formula & space group & case & method & remark & result \\
\hline
quadruple perovskite Cu$_{3}$Fe$_{4}$O$_{12}$Y & Im$\bar{3}$ & - & WC & - & mean density of states in a window of roughly ±0.4 eV centred on E$_{F}$ 0.572 states/eV per atom; spin polarization near the Fermi level -27.50 %; largest single-site spin moment (m$_{max}$) 2.448 μ_B \\
MgPd$_{6}$Sc & P4/mmm & neutral V$_{Pd}$ (next to 8 Pd and 4 Sc), 32-atom cell & r²SCAN & - & mean outward displacement of first-shell atoms from the defect site -0.038 angstrom; largest atomic shift in the host crystal 0.039 angstrom \\
GaRh$_{2}$V & I4/mmm & (100) surface, 7.8 Å film & DFT-LDA & doubtful: it includes the strain energy of another functional's geometry & surface energy 2.64 J/m2 \\
CrV & Fd$\bar{3}$m & (111) surface, 16.6 Å film & GGA-PBEsol & - & surface energy 3.51 J/m2 \\
Ge$_{4}$HfMo$_{11}$ & Cc & far pair & r²SCAN & - & mean density of states in a window of roughly ±0.4 eV centred on E$_{F}$ 0.457 states/eV per atom \\
MoZn$_{4}$Zr & F$\bar{4}$3m & Nb$_{Mo}$, 1 in 4 & GGA-PBEsol & - & substitution energy E$_{sub}$ -0.19 eV \\
ordered In$_{0.5}$Ga$_{0.5}$S & P6$_{3}$mc & neutral In$_{Ga}$, 32-atom cell, from the pure elements & MACE-MPA-0+D3(BJ) (machine-learned potential) & - & E$_{form}$ 0.18 eV \\
Bi$_{2}$Cu$_{2}$InO$_{4}$Se$_{2}$ & I4/mmm & - & r²SCAN & - & mean density of states in a window of roughly ±0.4 eV centred on E$_{F}$ 0.233 states/eV per atom \\
MgMnPd$_{14}$ & P4/mmm & neutral V$_{Pd}$ (site 5 of 5), 32-atom cell & r²SCAN & - & mean outward displacement of first-shell atoms from the defect site -0.039 angstrom; largest atomic shift in the host crystal 0.074 angstrom \\
Ag$_{4}$Cu & P4/nmm & (101) surface, 11.3 Å film & GGA-PBEsol & - & mean density of states in a window of roughly ±0.2 eV centred on E$_{F}$ 0.268 states/eV per atom \\
MoNb$_{6}$Ru & I4/mmm & - & HSE & - & mean density of states in a window of roughly ±0.2 eV centred on E$_{F}$ 0.547 states/eV per atom \\
S$_{2}$SnZn & P6$_{3}$mc & O$_{S}$ (4-fold site), 6.25% O & vdW-DF-cx & - & calculated largest spacing between adjacent energy levels near the Fermi level 0.482 eV; calculated energy gap between occupied and unoccupied states 0.482 eV \\